First-principles data

## Ca1 S2 Sn1 (#129), started as Pmn21
LDA results
structural energy difference relative to the P21/m form: -0.01 meV/atom

## As2 Ca1 (#12)
SevenNet-0 (machine-learned potential) results
structural energy difference relative to the P21/m form: 25.02 meV/atom